First-principles data

BeMgZn2S4 (P-42m); PET-OMat-S (machine-learned potential); cell volume per atom 19.3 A^3/atom
Ba2MgB2S6 (C2/m); PBEsol; cell volume per atom 21.8 A^3/atom
Sc2InGaN4 (Amm2); r2SCAN+D3(BJ); cell volume per atom 13.8 A^3/atom
Pt2AgCu3 (P4/mmm); PBEsol; cell volume per atom 13.5 A^3/atom
Na2Pd3O4 (Immm), -1% uniaxial strain along [001]; BLYP; cell volume per atom 13.1 A^3/atom
AgV4GaC2 (P-6m2); PET-OMAD-S (machine-learned potential); cell volume per atom 11.9 A^3/atom
Sn2SSeTe2 (P3m1), under biaxial strain of +2% in the (0001) plane; optB86b-vdW; cell volume per atom 27.5 A^3/atom
MgCd5 (P-62m); LDA; cell volume per atom 19.8 A^3/atom